First-principles data

rev-vdW-DF2 run on Ni(dmap)2 adsorbed on Ni/Si-terminated NiSi(111) precovered with 5.2 Cl per nm², 1.54 nm² cell, dmap: 1-dimethylamino-2-propoxide (remark: the layer rearranges into a higher form than its reference, and a lower one may exist; the search may have missed a lower arrangement of the layer) finished: minimum adsorbate–surface Ni–Si distance = 2.17 Å, shortest adsorbate-surface Ni-Ni bond length = 2.71 Å, minimum adsorbate–surface O–Si distance = 1.70 Å, length of the longest C-C bond within the adsorbed species = 1.54 Å, length of the longest C-O bond within the adsorbed species = 1.48 Å, length of the Ni–N bond in the adsorbed state = 2.11 Å